{"formula": "Pb3As2", "sg": "R-3m", "xc": "rev-vdW-DF2", "mean atomic volume [Å3/atom]": 29.3}